Ru6Ni29Pr7 in P-6 by r2SCAN => formation energy -0.15 eV per atom
In2MgGe3O10 in Amm2 by r2SCAN => theoretical density 5.08 g/cm3, decomposition energy (negative if stable) 103 meV/atom, energy of cohesion 4.78 eV per atom
AgC12As4N12F31 in P1 by HSE06+D3 => volume per atom 13.8 Å³ per atom
Sc4ZrN5 in I4/m, slab: large by RPBE => H adsorption energy (RPBE) 0.43 eV
Al4ZnBaSi2 in R3m by r2SCAN => computed Eg 0.00 eV
Ga35CdN36 in P3m1 by r2SCAN (remark: the magnetic order is undecided) => total magnetic moment per atom 0.01 μB per atom
AlPt5Zr in C2/m by PBEsol => formation energy -0.95 eV per atom
Mg2SrP2 in P-3m1 by HSE06 => formation energy -1.09 eV per atom